DFT results

r2SCAN+rVV10 run on tetragonal (P42/nmc) ZrO2 co-doped with Y on 12.5% and Si on 6.25% of the cation sites, with compensating vacancies on 3.12% of the O sites, zero pressure, one Zr26Y4Si2O62 SQS finished: average volume per cation = 33.81 Å^3